Computed values

r2SCAN meta-GGA predicts that tetragonal P42/nmc HfO2 co-doped with Al on 3.12% of cation sites and F on 1.56% of anion sites (stress-free, one quasi-random Hf31AlO63F cell) (remark: not checked against measurements; the tetragonal cell is distorted, and is tetragonal only on average) has a mean optical permittivity of 4.61.
HSE06 hybrid DFT gives P42/nmc tetragonal ZrO2, Gd on 6.25% of cation sites, compensating O vacancies on 1.56% of O sites (stress-free, one quasi-random Zr30Gd2O63 cell) (remark: not checked against measurements) a mean optical permittivity of 4.69.
r2SCAN meta-GGA gives tetragonal (P42/nmc) ZrO2 with Y on 6.25% of the cation sites, Ce on 3.12% of the cation sites and compensating vacancies on 1.56% of the O sites (stress-free, one quasi-random Zr29Y2CeO63 cell) (remark: not checked against measurements) a mean optical permittivity of 5.07.
DFT-LDA predicts that Pca2₁ Hf0.5Zr0.5O2 with Lu on 12.5% and Nb on 12.5% of the cation sites (stress-free, one quasi-random Hf12Zr12Lu4Nb4O64 cell) (remark: not checked against measurements) has a mean optical permittivity of 5.50.
DFT-LDA predicts that tetragonal (P42/nmc) ZrO2 with Be on 9.38% of the cation sites and compensating vacancies on 4.69% of the O sites (stress-free, one quasi-random Zr29Be3O61 cell) (remark: not checked against measurements; the tetragonal cell is distorted, and is tetragonal only on average) has a mean optical permittivity of 5.21.
DFT-LDA predicts that Pca2₁ ZrO2 with In on 12.5% and Nb on 12.5% of the cation sites (stress-free, one quasi-random Zr24In4Nb4O64 cell) (remark: not checked against measurements) has a mean optical permittivity of 5.66.
HSE06 hybrid DFT gives tetragonal (P42/nmc) HfO2 with Yb on 12.5% of the cation sites and compensating vacancies on 3.12% of the O sites (stress-free, one quasi-random Hf28Yb4O62 cell) (remark: not checked against measurements; the tetragonal cell is distorted, and is tetragonal only on average; the cell is held, and may deform if free; nearer to cubic than to tetragonal) a mean optical permittivity of 4.35.
r2SCAN meta-GGA gives Ca-substituted m-phase HfO2 (P21/c) with a Ca cation fraction of 9.38% and a compensating O-vacancy fraction of 4.69% (stress-free, one quasi-random Hf29Ca3O61 cell) (remark: not checked against measurements) a mean optical permittivity of 4.35.
DFT-LDA predicts that P42/nmc tetragonal Hf0.5Zr0.5O2, Gd on 12.5% of cation sites, compensating O vacancies on 3.12% of O sites (clamped to the polar phase's (111) plane at +2% biaxial strain, in its own lowest orientation, one quasi-random Hf14Zr14Gd4O62 cell) (remark: not checked against measurements; the tetragonal cell is distorted, and is tetragonal only on average) has a mean optical permittivity of 5.21.
DFT (PBEsol) gives Co-substituted m-phase ZrO2 (P21/c) with a Co cation fraction of 9.38% and a compensating O-vacancy fraction of 4.69% (stress-free, one quasi-random Zr29Co3O61 cell) (remark: not checked against measurements) a mean optical permittivity of 5.37.
DFT-LDA gives Mg-substituted m-phase ZrO2 (P21/c) with a Mg cation fraction of 9.38% and a compensating O-vacancy fraction of 4.69% (stress-free, one quasi-random Zr29Mg3O61 cell) (remark: not checked against measurements) a mean optical permittivity of 5.02.
r2SCAN meta-GGA predicts that tetragonal (P42/nmc) HfO2 co-doped with 12.5 at.% Al and 12.5 at.% Ta (cation basis) (stress-free, one quasi-random Hf24Al4Ta4O64 cell) (remark: not checked against measurements; the tetragonal cell is distorted, and is tetragonal only on average) has a mean optical permittivity of 4.59.
r2SCAN+rVV10 gives P42/nmc tetragonal ZrO2, Sr on 9.38% of cation sites, compensating O vacancies on 4.69% of O sites (stress-free, one quasi-random Zr29Sr3O61 cell) (remark: not checked against measurements; the tetragonal cell is distorted, and is tetragonal only on average; the cell is held, and may deform if free; nearer to cubic than to tetragonal) a mean optical permittivity of 4.90.
r2SCAN+rVV10 gives monoclinic (P21/c) Hf0.5Zr0.5O2 where V occupies 6.25% of the cation sites and N occupies 3.12% of the anion sites (stress-free, one quasi-random Hf15Zr15V2O62N2 cell) (remark: not checked against measurements) a mean optical permittivity of 4.93.
DFT-LDA predicts that tetragonal (P42/nmc) HfO2 co-doped with 3.12 at.% Sc and 3.12 at.% Nb (cation basis) (stress-free, one quasi-random Hf30ScNbO64 cell) (remark: not checked against measurements) has a mean optical permittivity of 5.27.
DFT-LDA predicts that scandium and vanadium co-doped ZrO2, monoclinic P21/c polymorph, 9.38% and 9.38% of cation sites respectively (stress-free, one quasi-random Zr26Sc3V3O64 cell) (remark: not checked against measurements) has a mean optical permittivity of 5.70.
DFT (PBEsol) gives the polar Pca2₁ phase of ZrO2 with 18.8 cat.% Ce (stress-free, one quasi-random Zr26Ce6O64 cell) (remark: not checked against measurements) a mean optical permittivity of 5.97.
r2SCAN+rVV10 predicts that germanium and titanium co-doped Hf0.5Zr0.5O2, monoclinic P21/c polymorph, 6.25% and 6.25% of cation sites respectively (stress-free, one quasi-random Hf14Zr14Ge2Ti2O64 cell) (remark: not checked against measurements) has a mean optical permittivity of 4.82.
DFT-LDA gives tetragonal (P42/nmc) ZrO2 with Ba on 3.12% of the cation sites and compensating vacancies on 1.56% of the O sites (clamped to the polar phase's (001) plane at 0% biaxial strain, in its own lowest orientation, one quasi-random Zr31BaO63 cell) (remark: not checked against measurements) a mean optical permittivity of 5.49.
r2SCAN+rVV10 predicts that monoclinic (P21/c) ZrO2 with Ca on 3.12% of the cation sites and compensating vacancies on 1.56% of the O sites (stress-free, one quasi-random Zr31CaO63 cell) (remark: not checked against measurements) has a mean optical permittivity of 4.81.
r2SCAN+rVV10 predicts that Pca2₁ HfO2 with Sc on 6.25% and W on 3.12% of the cation sites (stress-free, one quasi-random Hf29Sc2WO64 cell) (remark: not checked against measurements) has a mean optical permittivity of 4.81.
DFT (PBEsol) gives P21/c Hf0.5Zr0.5O2 with 12.5% of the cations replaced by Ce (stress-free, one quasi-random Hf14Zr14Ce4O64 cell) (remark: not checked against measurements) a mean optical permittivity of 5.41.
HSE06 hybrid DFT predicts that orthorhombic Pca2_1 ZrO2 with Ga and Sc on 3.12% and 3.12% of the cation sites and compensating V_O on 1.56% of the O sites (stress-free, one quasi-random Zr30GaScO63 cell) (remark: not checked against measurements) has a mean optical permittivity of 4.63.
HSE06 hybrid DFT predicts that polar orthorhombic (Pca21) HfO2 with La on 6.25% of the cation sites, Gd on 6.25% of the cation sites and compensating vacancies on 3.12% of the O sites (stress-free, one quasi-random Hf28La2Gd2O62 cell) (remark: not checked against measurements; the polar phase is strongly distorted) has a mean optical permittivity of 4.33.
r2SCAN meta-GGA gives V,N-codoped polar orthorhombic HfO2 (Pca2₁) with V on 3.12% of cation sites and N on 1.56% of anion sites (stress-free, one quasi-random Hf31VO63N cell) (remark: not checked against measurements) a mean optical permittivity of 4.81.
DFT-LDA predicts that P21/c HfO2 with 3.12% of the cations replaced by Si (stress-free, one quasi-random Hf31SiO64 cell) (remark: not checked against measurements) has a mean optical permittivity of 4.95.
r2SCAN meta-GGA predicts that orthorhombic Pca2_1 HfO2 with Gd and Sc on 3.12% and 3.12% of the cation sites and compensating V_O on 1.56% of the O sites (stress-free, one quasi-random Hf30GdScO63 cell) (remark: not checked against measurements) has a mean optical permittivity of 4.66.
r2SCAN+rVV10 predicts that tetragonal (P42/nmc) ZrO2 with Y on 6.25% of the cation sites and compensating vacancies on 1.56% of the O sites (clamped to the polar phase's (001) plane at 0% biaxial strain, in its own lowest orientation, one quasi-random Zr30Y2O63 cell) (remark: not checked against measurements) has a mean optical permittivity of 5.00.
r2SCAN+rVV10 gives tetragonal (P42/nmc) ZrO2 with Sr on 3.12% of the cation sites and Ta on 6.25% of the cation sites (stress-free, one quasi-random Zr29Ta2SrO64 cell) (remark: not checked against measurements) a mean optical permittivity of 5.09.
HSE06 hybrid DFT predicts that P21/c Hf0.5Zr0.5O2 with 6.25% of the cations replaced by Ti (stress-free, one quasi-random Hf15Zr15Ti2O64 cell) (remark: not checked against measurements) has a mean optical permittivity of 4.47.
DFT-LDA predicts that tetragonal (P42/nmc) HfO2 co-doped with 3.12 at.% In and 3.12 at.% Nb (cation basis) (stress-free, one quasi-random Hf30InNbO64 cell) (remark: not checked against measurements) has a mean optical permittivity of 5.26.
DFT (PBEsol) predicts that monoclinic (P21/c) HfO2 with Y on 12.5% of the cation sites and Nb on 12.5% of the cation sites (stress-free, one quasi-random Hf24Y4Nb4O64 cell) (remark: not checked against measurements) has a mean optical permittivity of 5.14.